IrAl3 in P63/mmc
functional: optB88-vdW//rev-vdW-DF2
ΔHf(298 K), harmonic approximation: -0.680 eV per atom

NbBr5 in Pnma
functional: RPBE//rev-vdW-DF2
remark: not checked against measurements
ΔfH at T = 298 K, harmonic, referenced to Nb(s) + Br₂(g) at p(Br₂) = 1 bar: -0.843 eV per atom

Cl3 Mo1 in C2/c, #15
functional: optB88-vdW//rev-vdW-DF2
remark: not checked against measurements; open d shells are described poorly without a U
ΔfH at T = 298 K, harmonic, referenced to Mo(s) + Cl₂(g) at p(Cl₂) = 1 bar: -1.133 eV per atom

C3 Nb4 in Pm3̄m, #221
functional: optB88-vdW//rev-vdW-DF2
remark: not checked against measurements; has imaginary modes
ΔHf(298 K), harmonic approximation: -0.495 eV per atom

fluorite-type NbH₂
functional: r2SCAN+rVV10//rev-vdW-DF2
remark: not checked against measurements
ΔfH at T = 298 K, harmonic, referenced to Nb(s) + H₂(g) at p(H₂) = 1 bar: -0.255 eV per atom

Al3 Mo1 in C2/m, #12
functional: r2SCAN+rVV10//rev-vdW-DF2
ΔHf(298 K), harmonic approximation: -0.346 eV per atom

B2 Pd5 in C2/c, #15
functional: RPBE//rev-vdW-DF2
remark: not checked against measurements; counts from a falsely ferromagnetic state of an element
ΔHf(298 K), harmonic approximation: -0.268 eV per atom

B2 ScAl
functional: r2SCAN+rVV10//rev-vdW-DF2
remark: counts from a magnetic state of an element, which rev-vdW-DF2 finds nonmagnetic
ΔHf(298 K), harmonic approximation: -0.487 eV per atom

ZrBr2 in R-3
functional: rev-vdW-DF2
remark: not checked against measurements; has imaginary modes; open d shells are described poorly without a U
ΔfH at T = 298 K, harmonic, referenced to Zr(s) + Br₂(g) at p(Br₂) = 1 bar: -1.465 eV per atom

marcasite-type RuP₂
functional: r2SCAN+rVV10//rev-vdW-DF2
remark: not checked against measurements
ΔHf(298 K) from Ru(s) and P(s, black), harmonic approximation: -0.699 eV per atom

Mo1 P4 in C2/c, #15
functional: optB88-vdW//rev-vdW-DF2
remark: not checked against measurements
ΔHf(298 K) from Mo(s) and P(s, black), harmonic approximation: -0.341 eV per atom

AlB2-type ScB₂ in P6/mmm, #191
functional: rev-vdW-DF2
remark: not checked against measurements
ΔHf(298 K), harmonic approximation: -0.897 eV per atom